r2SCAN predicts that Hf2TiN3 (001) (I4/mmm) has a surface energy of 1.28 J/m2.

r2SCAN+rVV10 predicts that ordered Sn0.75Ge0.25Se (Pm) has a net moment of 0.00 μB/atom.

r2SCAN predicts that ordered Zr0.2Ti0.8C (R-3m) has a shear modulus of 182 GPa and a Young's modulus of 440 GPa.

r2SCAN gives Ba5Bi6O18 (P321) a contrast of the reflectance between polarisations at 633 nm of 0 points, a mean ε2 of the transitions between bands from 800 to 2500 nm of 0.5, a mean absorption of a small sphere in water from 700 to 1350 nm of 35.5 μm² per μm³ and a mean absorption of a small sphere in water from 400 to 700 nm of 8.6 μm² per μm³.

r2SCAN+rVV10 predicts that ordered Hf0.5Zr0.5Cl4 (P2) has a shear modulus of 8 GPa and a Young's modulus of 20 GPa.

r2SCAN+rVV10 gives GeSb4Se4 (P-3m1) a net moment of 0.00 μB/atom.

r2SCAN predicts that CaGaTiN3 (010) (Cc) has a surface energy of 1.51 J/m2.

r2SCAN+U predicts that TiV2O7 (C2/c) has a calculated band gap of 1.86 eV.